monoclinic Al1 Cu1 S1 Se1 [#9] / r²SCAN / rms displacement at 298 K (Cu, a) 0.123 Å / rms displacement at 298 K (Cu, b) 0.126 Å / rms displacement at 298 K (Cu, c) 0.125 Å / rms displacement at 298 K (Al, a) 0.092 Å / rms displacement at 298 K (Al, b) 0.094 Å / rms displacement at 298 K (Al, c) 0.091 Å